Computed values

Task: estimate the PBE0-D3(BJ)//ωB97X-D3(BJ) result for the formation of B(CH2)(CH3)2 and CHF3 from B(CH3)3 and CF3 via gas-phase abstraction (remark: the same calculation in ωB97M-V missed its lab check on activation energies).
Answer: ΔH‡(298 K) relative to separated reactants on the doublet surface 16.0 kJ mol⁻¹

Task: estimate the PBE0-D3(BJ)//ωB97X-D3(BJ) result for the gas-phase protolysis YCp3 + N2H4 → Y(NH2NH)Cp2 + CpH (remark: the same calculation in ωB97M-V missed its lab check on activation energies; the saddle lies below the separated products).
Answer: ΔH‡(298 K) relative to separated reactants on the singlet surface 37.5 kJ mol⁻¹